Simulation summary

Within r2SCAN, RbSnInBr4Cl2 (space group C2) (remark: doubtful: the cell and its end members may not have kept one structure) is found to have an energy of mixing from RbSnInCl6 and RbSnInBr6 in the P312 structure of -0.534 meV/atom.